Calculated properties

polar orthorhombic hafnium(IV) oxide (space group No. 29), titanium atom occupying a hafnium lattice site complexed with hydrogen in an interstitial position (Ti$_\text{Hf}$–H$_\text{i}$), C1 geometry, q = -3
functional: RPBE at r2SCAN's lattice
mean separation of the defect's hydrogen atom from 2 neighbouring hafnium atoms: 1.957 Å